* L12 Pd₃Sn, neutral missing Sn atom, tin-rich environment: DFT-r2SCAN energy of formation 3.59 eV
* sigma-Ta2Al in P42/mnm, neutral Al vacancy, site 2a at 0 0 0, Al-rich: DFT-r2SCAN energy of formation 3.54 eV
* η-Mo₆Co₆C, neutral missing Co atom, 32e site (0.21, 0.21, 0.21), under Co-rich conditions: DFT-r2SCAN energy of formation 1.59 eV
* Cu₂BeSiS₄ in I4̄2m, neutral missing Cu atom, copper-rich environment: DFT-r2SCAN energy of formation 0.40 eV
* OsSbSe in P2₁/c, neutral missing Os atom, osmium-rich environment: DFT-r2SCAN energy of formation 2.33 eV
* Ba2Zn2Bi2O in P63/mmc, neutral Zn vacancy, Zn-rich: r2SCAN+rVV10 energy of formation 1.10 eV
* scandium vanadium iridium boride (Sc₂VIr₅B₂) in P4/mbm, neutral missing Sc atom, scandium-rich environment: DFT-r2SCAN energy of formation 3.65 eV
* barium thulium oxide (BaTm₂O₄) in Pnma, neutral missing Ba atom, barium-rich environment: DFT-r2SCAN energy of formation 7.73 eV
* AgInS₂ (silver indium sulfide) in Pna2₁, neutral missing In atom, indium-rich environment: DFT-r2SCAN energy of formation 4.55 eV
* strontium palladium phosphide (SrPdP) in P6₃/mmc, neutral missing P atom, phosphorus-rich environment: DFT-r2SCAN energy of formation 2.72 eV
* tetragonal double perovskite Sr₂GaSbO₆, neutral missing Sr atom, strontium-rich environment: DFT-r2SCAN energy of formation 9.87 eV
* ZrAu2 in I4/mmm, neutral Au vacancy, Au-rich: DFT-r2SCAN energy of formation 1.51 eV
* Ca3In2As4 in Pnnm, neutral As vacancy, site 4g at 0.26 0.57 0, As-rich: r2SCAN+rVV10 energy of formation 2.22 eV
* MgCdTe2 in P-4m2, neutral Te vacancy, Te-rich: r2SCAN+rVV10 energy of formation 3.20 eV
* Cd₂Zn₂TeSe₃ in C2, neutral missing Te atom, tellurium-rich environment: r2SCAN+rVV10 energy of formation 2.73 eV
* iron tin germanide (Fe₃SnGe₂) in P6/mmm, neutral missing Ge atom, germanium-rich environment: DFT-r2SCAN (remark: ends as Fe on Ge's site beside a vacancy of Fe) energy of formation 1.75 eV
* KHo(CO₃)₂ in C2/c, neutral missing K atom, potassium-rich environment: DFT-r2SCAN energy of formation 5.43 eV
* V₂SiO₄ in Pnma, neutral missing vanadium atom, Wyckoff position 4a at (0, 0, 0), V-rich limit: r2SCAN+U energy of formation 1.25 eV
* bismuth indium selenide (BiInSe) in Pnma, neutral missing In atom, indium-rich environment: r2SCAN+rVV10 (remark: ends as Bi on In's site beside a vacancy of Bi) energy of formation 2.44 eV
* β-GaAlO₃, neutral missing Ga atom, gallium-rich environment: DFT-r2SCAN energy of formation 9.68 eV
* Sr2Bi2O2Te3 in C2/m, neutral Te vacancy, site 4i at 0.37 0 0.28, Te-rich: r2SCAN+rVV10 energy of formation 1.99 eV
* Mn₃(PO₄)₂ (manganese(II) phosphate) in P2₁/c, neutral missing Mn atom, Wyckoff position 2a at (0, 0, 0), Mn-rich limit: r2SCAN+U energy of formation 5.20 eV
* Ni-Pd-Pt compound NiPd₂Pt₂ in I4/mmm, neutral missing Pt atom, platinum-rich environment: DFT-r2SCAN energy of formation 1.66 eV
* SrCo₂(PO₄)₂ in P1̄, neutral missing O atom, Wyckoff 2i, x = 0.07, y = 0.23, z = 0.48, oxygen-rich growth: r2SCAN+U energy of formation 4.58 eV
* Ba₃Cr₂O₈ (barium chromate(V)) in C2, neutral missing Ba atom, 4c site (0.21, 0.98, 0.62), under Ba-rich conditions: r2SCAN+U energy of formation 5.27 eV
* chalcopyrite zinc silicon arsenide, neutral missing Zn atom, zinc-rich environment: DFT-r2SCAN energy of formation 2.53 eV
* ReO3-type tungsten trioxide, neutral missing O atom, oxygen-rich environment: DFT-r2SCAN (remark: Another defect let the crystal relax to a form that is 32 meV per atom lower, so the crystal is unstable at 0 K, and these numbers are for the undistorted form) energy of formation 2.10 eV
* titanium ruthenium germanide (Ti₃Ru₄Ge) in Pmmm, neutral missing Ti atom, site 2r at 0 0.5 0.25, Ti-rich: DFT-r2SCAN energy of formation 3.91 eV
* CaZrO3 in R3c, neutral Zr vacancy, Zr-rich: DFT-r2SCAN energy of formation 15.67 eV
* strontium nickel phosphide (SrNi₅P₃) in Cmcm, neutral missing Sr atom, strontium-rich environment: DFT-r2SCAN energy of formation 3.32 eV
* barium zirconium titanium oxide (Ba₄Zr₃TiO₁₂) in I4mm, neutral missing Ti atom, titanium-rich environment: DFT-r2SCAN energy of formation 14.99 eV
* In₂AsP in P4̄m2, neutral missing As atom, arsenic-rich environment: r2SCAN+rVV10 energy of formation 2.87 eV